Simulation summary

orthorhombic ScAlSe2Te in Imm2 was studied in SG4, where its shear modulus (Hill average) equals 24.95 GPa, its Young's modulus (Hill average) equals 63.60 GPa, its Poisson's ratio (Hill average) equals 0.275, its longitudinal speed of sound in a polycrystal equals 4.092 km/s, its transverse speed of sound in a polycrystal equals 2.281 km/s and its elastic Debye temperature equals 259.4 K.
Within PET-OMat-S (machine-learned potential), a neutral vacant N site in trigonal Ta2WN3 in P3 (36-atom cell, from the pure elements) is found to have a formation energy of 1.8 eV.
WTe3O12 in R-3 was studied in HSE06, where its calculated band gap equals 3.3 eV.
Within vdW-DF, TaWN in P3m1 is found to have a calculated band gap of 0.0 eV.